Simulation summary

compound	system	functional	remark	result
substitutional Se on the site of a threefold N with two Al and one Ga neighbours, near the Si3N4/polar Al0.25Ga0.75N interface	1.0 Å into the Al0.25Ga0.75N from interface 2, the N face, (000-1), of Al0.25Ga0.75N against Si3N4	r2SCAN	one site in one model; a metastable level in HSE06; the carrier is trapped on other atoms nearby; its depth differs with its charge; the same calculation in HSE06 missed its lab check	E(+1/0) − E_V, with E_V of Al0.25Ga0.75N 0.66 eV
N_O near the Al2O3/Al0.25Ga0.75N(0001) interface	4.7 Å into the amorphous Al2O3 from interface 1, the Ga face, (0001), of Al0.25Ga0.75N against Al2O3, at a site bonded to 3 Al	HISS	one site in one model; the same calculation in HSE06 missed its lab check	E(0/-1) − E_V, with E_V of Al0.25Ga0.75N 1.93 eV